Ni3Pt4Fe in No. 139, neutral vacant iron site, 32-atom cell; SOGGA; average DOS within approximately ±0.4 eV of the Fermi level 1.270 states/eV per atom; spin polarization near the Fermi level -29.71 %; total magnetization of the cell 23.81 Bohr magnetons; maximum local spin moment 3.118 Bohr magnetons
PdPt4Ti5 in No. 123, neutral palladium on the platinum site (site 1 of 2), 40-atom cell; r2SCAN+SOC; average DOS within approximately ±0.4 eV of the Fermi level 1.006 states/eV per atom
In4Zn3AgBa2 in No. 21, gallium-for-indium substitution (site 2 of 3), 1 in 12; r2SCAN; average DOS within approximately ±0.4 eV of the Fermi level 0.496 states/eV per atom
Sn2Si9C in No. 156, neutral vacant silicon site (site 1 of 9), 36-atom cell; r2SCAN (remark: doubtful: a label or description may not fit the structure that was computed); average DOS within approximately ±0.4 eV of the Fermi level 0.143 states/eV per atom
Co7Ag5Cu2 in P3m1; optB86b-vdW; average DOS within approximately ±0.4 eV of the Fermi level 0.789 states/eV per atom; spin polarization near the Fermi level -58.74 %; maximum local spin moment 1.735 Bohr magnetons
MoVO5 in No. 85, tellurium-for-molybdenum substitution, 1 in 4; r2SCAN; average DOS within approximately ±0.4 eV of the Fermi level 0.135 states/eV per atom; spin polarization near the Fermi level 83.57 %; total magnetization of the cell 1.998 Bohr magnetons; maximum local spin moment 0.502 Bohr magnetons
AlCu3Ti2 in No. 194, neutral vacant aluminum site, 36-atom cell; r2SCAN; average DOS within approximately ±0.4 eV of the Fermi level 0.667 states/eV per atom; spin polarization near the Fermi level 14.87 %; maximum local spin moment 1.255 Bohr magnetons
PdRh2MgB in No. 10, gold-for-palladium substitution, 1 in 6; v2-sregTM; average DOS within approximately ±0.4 eV of the Fermi level 0.728 states/eV per atom
Mg6InAl in P4/mmm, Mn substituting for Mg (next to 4 In and 8 Mg), 1 in 24; r2SCAN+rVV10; average DOS within approximately ±0.4 eV of the Fermi level 0.401 states/eV per atom; spin polarization near the Fermi level -3.91 %; maximum local spin moment 4.215 Bohr magnetons
Sr2MgPd3Ge4 in C222, Ba substituting for Sr, 1 in 6; HISS; average DOS within approximately ±0.4 eV of the Fermi level 0.373 states/eV per atom
Ir3Ru7 in No. 187, copper-for-ruthenium substitution (site 1 of 4), 4.76% Cu; r2SCAN; average DOS within approximately ±0.4 eV of the Fermi level 0.872 states/eV per atom
Cu3AsSe4 in No. 31; PBEsol; average DOS within approximately ±0.4 eV of the Fermi level 0.392 states/eV per atom